Calculated properties

r²SCAN+rVV10 predicts that CuInZrTe3 (Cmcm, orthorhombic) has an imaginary part of the interband dielectric function at 3 eV of 13 and an imaginary part of the interband dielectric function at 5 eV of 8.7.